Computed values

With DFT (LDA), we obtain for BCCa2Co2 (space group Imma, no. 74) (remark: doubtful: it includes the strain energy of another functional's geometry) an excess enthalpy over a mechanical mixture of P4/nmm CaCoC and P4/nmm CaCoB of 3.352 meV per atom.